Calculated properties

Within TPSS, ordered PtGe₀.₅Si₀.₅ (space group Pmn2₁, #31) is found to have a DOS near EF (about ±0.2 eV) of 0.236 states/eV per atom.

W₃TaTi₂ (space group P3m1, #156) (under biaxial strain of +0.8% in the (0001) plane) was studied in r²SCAN, where its DOS near EF (about ±0.2 eV) equals 0.986 states/eV per atom, its strain energy Es equals 2.143 meV per atom and its ⟨σ∥⟩ (tension positive) equals 2.741 GPa.